DFT results

| Compound | Space group | Case | Method | Remark | Result |
|---|---|---|---|---|---|
| yttrium gold phosphide YAuP | No. 187 | - | optPBE-vdW | - | resistivity–mean free path product in the basal plane 15.69 10⁻¹⁶ Ω m²; ρλ along the c-axis 12.49 10⁻¹⁶ Ω m² |
| ordered Mo<sub>0.75</sub>W<sub>0.25</sub>O<sub>3</sub> | No. 8 | at 2 GPa | DD-r2SCANH | - | computed minimum direct energy gap 2.867 eV |
| Zr-Au compound ZrAu<sub>3</sub> | No. 139 | - | DFT (PBEsol) | - | bulk modulus B<sub>0</sub> 170 GPa |
| Ga<sub>3</sub>PAsSb | No. 156 | - | HSE06 hybrid DFT | doubtful | computed minimum direct energy gap 0.346 eV |